Computed values

crystal	symmetry	method	width of the spectral range with hyperbolic behavior [eV]	C* value in CIELAB colour space	lightness index L*	redness (a*)	CIE b*	smallest principal plasma frequency ħω_p [eV]
Au4Si	I-42m	r2SCAN	0.00	4.1	83	-1	4	3.25